Calculated properties

According to r2SCAN+rVV10, a freestanding HfO2 membrane with (-111) faces and 6 cation layers, derived from the monoclinic P21/c polymorph (bare, doped with 1 Al for Hf and 1 F for O per 44 Å² cell, dopants in the second cation layer) (remark: not checked against measurements) has a shortest aluminum–fluorine distance of 2.32 Å and an average change in the vectors between bonded atoms far from any dopant of 0.01 Å.